Simulation summary

Crystal	Space group	Case	Method	Largest Cu–ligand distance in the first coordination shell [Å]	Lattice strain Δd/d<sub>0</sub> of the (001) planes [%]
triclinic FeCuBr<sub>2</sub>I<sub>2</sub>	P1	under biaxial strain of +2% in the (001) plane	HSE06	2.610	-1.496
orthorhombic Al<sub>4</sub>CuMn<sub>3</sub>	Pmmm	under biaxial strain of -1.2% in the (001) plane	PBEsol	2.950	0.633